Computed values

PET-MAD-S 1.6 (machine-learned potential) run on Ca4SnBi (No. 99) finished: wavenumber of the lowest-lying optical phonon at the Brillouin zone centre (negative if imaginary) = 58.81 cm^-1
GGA-PBEsol run on LuAgV4O12 (No. 2) finished: wavenumber of the lowest-lying optical phonon at the Brillouin zone centre (negative if imaginary) = 66.33 cm^-1
PET-OMat-S (machine-learned potential) run on zinc-blende cadmium(II) selenide (No. 216), -1.5% uniaxial strain along [001] finished: wavenumber of the lowest-lying optical phonon at the Brillouin zone centre (negative if imaginary) = 154.4 cm^-1
CHGNet 0.3.0 (machine-learned potential) run on ordered GeS0.5Se0.5, nanosheet, +2% uniaxial strain in its plane, at right angles to a shortest lattice vector, other dimensions held (remark: doubtful: it relaxed to a cell whose proportions differ from the given one's by over 8%) finished: wavenumber of the lowest-lying optical phonon at the Brillouin zone centre (negative if imaginary) = 59.02 cm^-1
PET-MAD-S 1.6 (machine-learned potential) run on α-Ti (P63/mmc), +1% biaxial strain in the (0001) plane finished: wavenumber of the lowest-lying optical phonon at the Brillouin zone centre (negative if imaginary) = 114.8 cm^-1
GGA-PBE run on ordered Sn0.25Si0.75C (No. 156), +0.75% biaxial strain in the (0001) plane finished: wavenumber of the lowest-lying optical phonon at the Brillouin zone centre (negative if imaginary) = 115.5 cm^-1, ε_∞ (isotropic average) = 7.839
MACE-MPA-0+D3(BJ) (machine-learned potential) run on SrTi2SnO6 (No. 123) finished: wavenumber of the lowest-lying optical phonon at the Brillouin zone centre (negative if imaginary) = -163.1 cm^-1
PBE+D3(BJ) run on fluorite-type lanthanum dihydride, +1.5% uniaxial strain along [001] finished: wavenumber of the lowest-lying optical phonon at the Brillouin zone centre (negative if imaginary) = 829.6 cm^-1
GGA-PBE run on ordered Si0.5Ge0.5 (No. 164) finished: wavenumber of the lowest-lying optical phonon at the Brillouin zone centre (negative if imaginary) = 74.75 cm^-1
GFN1-xTB (tight binding) run on Ga2AlPAs2 (No. 5) finished: wavenumber of the lowest-lying optical phonon at the Brillouin zone centre (negative if imaginary) = 64.61 cm^-1
GGA-PBEsol run on anatase titania (No. 141), +3% biaxial strain in the (001) plane, other dimensions held finished: wavenumber of the lowest-lying optical phonon at the Brillouin zone centre (negative if imaginary) = -59.93 cm^-1
GGA-PBEsol run on AgMg (R-3m) finished: wavenumber of the lowest-lying optical phonon at the Brillouin zone centre (negative if imaginary) = 121.5 cm^-1
GGA-PBE run on Li2TaAsO6 (R-3) finished: wavenumber of the lowest-lying optical phonon at the Brillouin zone centre (negative if imaginary) = 66.72 cm^-1
GGA-PBEsol run on 4H-Ag (P63/mmc) finished: wavenumber of the lowest-lying optical phonon at the Brillouin zone centre (negative if imaginary) = 52.90 cm^-1
optB88-vdW run on rhombohedral Bi2Se3 (R-3m) finished: wavenumber of the lowest-lying optical phonon at the Brillouin zone centre (negative if imaginary) = 40.58 cm^-1
rev-vdW-DF2 run on marcasite-type ruthenium diantimonide (No. 58), +2% biaxial strain in the (001) plane, other dimensions held finished: wavenumber of the lowest-lying optical phonon at the Brillouin zone centre (negative if imaginary) = 85.00 cm^-1